DFT results

- SrPt4In6 in I-42m: r2SCAN electrons per atom (filled shells, Pt 5d) 9.0, band centre from the Fermi level (filled shells, Pt 5d) -3.30 eV, electrons per atom (filled shells, In 5s) 1.2, band centre from the Fermi level (filled shells, In 5s) -5.47 eV, electrons per atom (filled shells, In 5p) 2.0, band centre from the Fermi level (filled shells, In 5p) -3.05 eV
- orthorhombic Ca$_2$VO$_4$ in No. 55: r2SCAN+U electrons per atom (filled shells, V 3d) 2.9, band centre from the valence band top (filled shells, V 3d) -3.18 eV, electrons per atom (filled shells, O 2p) 5.2, band centre from the valence band top (filled shells, O 2p) -3.08 eV
- double perovskite Ba$_2$InSbO$_6$: r2SCAN electrons per atom (filled shells, Ba 5p) 5.9, band centre from the valence band top (filled shells, Ba 5p) -10.31 eV, electrons per atom (filled shells, In 5s) 0.5, band centre from the valence band top (filled shells, In 5s) -5.65 eV, electrons per atom (filled shells, In 5p) 0.8, band centre from the valence band top (filled shells, In 5p) -3.71 eV
- Mn2Ni2IrPtAl2 in P-4m2: r2SCAN electrons per atom (filled shells, Pt 5d) 9.1, band centre from the Fermi level (filled shells, Pt 5d) -4.48 eV, electrons per atom (filled shells, Al 3p) 2.6, band centre from the Fermi level (filled shells, Al 3p) -4.34 eV
- tetragonal Y$_2$HfInN in No. 123: r2SCAN electrons per atom (filled shells, In 5p) 2.5, band centre from the Fermi level (filled shells, In 5p) -2.05 eV, electrons per atom (filled shells, N 2p) 4.1, band centre from the Fermi level (filled shells, N 2p) -4.42 eV
- triclinic Fe(C$_3$H$_6$O)$_2$(SCN)$_2$ in No. 2: r2SCAN+rVV10 electrons per atom (filled shells, N 2p) 3.8, band centre from the valence band top (filled shells, N 2p) -5.25 eV, electrons per atom (filled shells, H 1s) 0.6, band centre from the valence band top (filled shells, H 1s) -6.62 eV, electrons per atom (filled shells, Fe 3d) 6.2, band centre from the valence band top (filled shells, Fe 3d) -3.17 eV
- orthorhombic Y$_3$Rh$_3$Zn in No. 63: r2SCAN electrons per atom (filled shells, Y 4d) 2.0, band centre from the Fermi level (filled shells, Y 4d) -2.30 eV, electrons per atom (filled shells, Rh 4d) 8.5, band centre from the Fermi level (filled shells, Rh 4d) -2.38 eV, electrons per atom (filled shells, Zn 3d) 9.9, band centre from the Fermi level (filled shells, Zn 3d) -7.18 eV
- tetragonal Y$_3$TaRu$_4$ in No. 123: r2SCAN electrons per atom (filled shells, Y 4d) 2.1, band centre from the Fermi level (filled shells, Y 4d) -1.99 eV, electrons per atom (filled shells, Ta 5d) 3.6, band centre from the Fermi level (filled shells, Ta 5d) -3.07 eV, electrons per atom (filled shells, Ru 4d) 7.4, band centre from the Fermi level (filled shells, Ru 4d) -1.95 eV
- ZrTi2PdO in I4/mcm: r2SCAN electrons per atom (filled shells, Zr 4d) 3.0, band centre from the Fermi level (filled shells, Zr 4d) -2.47 eV, electrons per atom (filled shells, Ti 3d) 2.8, band centre from the Fermi level (filled shells, Ti 3d) -1.79 eV, electrons per atom (filled shells, Pd 4d) 9.1, band centre from the Fermi level (filled shells, Pd 4d) -4.05 eV
- orthorhombic C$_5$H$_9$NO$_3$S in No. 19: r2SCAN+rVV10 electrons per atom (filled shells, N 2p) 3.7, band centre from the valence band top (filled shells, N 2p) -5.36 eV, electrons per atom (filled shells, S 3p) 4.3, band centre from the valence band top (filled shells, S 3p) -2.12 eV
- Ta6WRh in I4/mmm: r2SCAN electrons per atom (filled shells, Ta 5d) 4.0, band centre from the Fermi level (filled shells, Ta 5d) -2.16 eV, electrons per atom (filled shells, W 5d) 5.1, band centre from the Fermi level (filled shells, W 5d) -2.13 eV, electrons per atom (filled shells, Rh 4d) 8.1, band centre from the Fermi level (filled shells, Rh 4d) -3.52 eV
- rhombohedral ScGaCr$_2$O$_6$ in No. 146: r2SCAN+U electrons per atom (filled shells, Cr 3d) 4.1, band centre from the valence band top (filled shells, Cr 3d) -2.20 eV, electrons per atom (filled shells, O 2p) 5.0, band centre from the valence band top (filled shells, O 2p) -3.36 eV
- tetragonal CaRhAl$_5$ in No. 123: r2SCAN electrons per atom (filled shells, Rh 4d) 8.5, band centre from the Fermi level (filled shells, Rh 4d) -3.36 eV, electrons per atom (filled shells, Al 3p) 2.2, band centre from the Fermi level (filled shells, Al 3p) -3.09 eV
- KCu2Sc3Se6 in C2/m: r2SCAN electrons per atom (filled shells, K 3p) 6.0, band centre from the valence band top (filled shells, K 3p) -14.80 eV, electrons per atom (filled shells, Cu 3d) 9.7, band centre from the valence band top (filled shells, Cu 3d) -2.11 eV, electrons per atom (filled shells, Sc 3d) 1.7, electrons per atom (filled shells, Se 4p) 4.8
- orthorhombic Pb$_5$ZnGa$_6$S$_{15}$ in No. 40: r2SCAN electrons per atom (filled shells, Pb 6s) 1.9, band centre from the valence band top (filled shells, Pb 6s) -6.60 eV, electrons per atom (filled shells, Pb 6p) 1.4, electrons per atom (filled shells, Zn 3d) 10, band centre from the valence band top (filled shells, Zn 3d) -5.81 eV, electrons per atom (filled shells, Ga 4s) 1.0
- rhombohedral MnAuTe$_2$ in No. 166: r2SCAN+rVV10 electrons per atom (filled shells, Mn 3d) 5.4, band centre from the Fermi level (filled shells, Mn 3d) -3.46 eV, electrons per atom (filled shells, Au 5d) 9.7, band centre from the Fermi level (filled shells, Au 5d) -3.35 eV, electrons per atom (filled shells, Te 5s) 1.8, band centre from the Fermi level (filled shells, Te 5s) -11.57 eV